DFT results

When the (010) facet of InAl2P3 (space group Imm2) is calculated with r²SCAN, the γ_surf is 0.9 J/m2.
When the (101) surface of W3B2 (space group Cmmm) is calculated with r²SCAN, the γ_surf is 2.9 J/m2.
When the (100) facet of SrCaSn (space group Pnma) is calculated with r²SCAN+rVV10, the γ_surf is 0.7 J/m2.
When the (100) surface of MgAg6Cd (space group Pmm2) is calculated with r²SCAN, the γ_surf is 1.0 J/m2.
When the (105) surface of Ba2Zn3As2O2 (space group I4/mmm) is calculated with r²SCAN (remark: may be polar), the γ_surf is 0.8 J/m2.
When the (20-21) facet of AlHf3N2 (space group P6_3/mmc) is calculated with r²SCAN, the γ_surf is 1.9 J/m2.
We ran r²SCAN on the (114) facet of Hf4MoIr3 (space group I4/mmm) and found that its γ_surf is 2.2 J/m2.
When the (01-12) facet of In3CrF6 (space group R-3) is calculated with r²SCAN, the γ_surf is 0.1 J/m2.
We ran r²SCAN+rVV10 on the (102) facet of chalcopyrite zinc silicon diarsenide and found that its γ_surf is 0.9 J/m2.
When the (101) facet of SrAg2Si2 (space group I4/mmm) is calculated with r²SCAN, the γ_surf is 1.0 J/m2.
We ran r²SCAN on the (20-23) facet of Ta3SiN2 (space group P6_3/mmc) (remark: perhaps lowered by a distortion) and found that its γ_surf is 1.4 J/m2.
When the (001) facet of stannite CuZn2InS4 (space group I-42m) is calculated with r²SCAN+rVV10, the γ_surf is 0.9 J/m2.
When the (22-3) facet of BeGeAsP (space group Cc) is calculated with r²SCAN+rVV10, the γ_surf is 1.2 J/m2.
When the (103) facet of Y3HgTe2 (space group Immm) is calculated with r²SCAN+rVV10, the γ_surf is 0.8 J/m2.
When the (11-20) facet of BaCa2MgSi2O8 (space group P-3) is calculated with r²SCAN+rVV10, the γ_surf is 1.3 J/m2.
We ran r²SCAN+rVV10 on the (103) surface of CdIn2GeAs4 (space group I-42m) and found that its γ_surf is 0.8 J/m2.
We ran r²SCAN+rVV10 on the (010) facet of Mn2Pd5Sn (space group Pbam) and found that its γ_surf is 1.8 J/m2.
When the (001) facet of Zr4TlC2 (space group Cmcm) is calculated with r²SCAN, the γ_surf is 1.7 J/m2.
We ran r²SCAN on the (0001) facet of Li7In2 (space group P-3m1) and found that its γ_surf is 0.6 J/m2.
We ran r²SCAN on the (11-21) facet of CaPd6Sb4 (space group P-6m2) and found that its γ_surf is 0.8 J/m2.
We ran r²SCAN on the (100) facet of Ho2Rh3Sn5 (space group Cmc2_1) and found that its γ_surf is 1.2 J/m2.
We ran r²SCAN on the (01-12) facet of barium zirconium borate (space group R-3c) and found that its γ_surf is 0.8 J/m2.
We ran r²SCAN on the (10-1) facet of Pr6N5 (space group C2/m) and found that its γ_surf is 0.8 J/m2.
When the (111) surface of Ag2HgGeO4 (space group Fmm2) is calculated with r²SCAN, the γ_surf is 0.5 J/m2.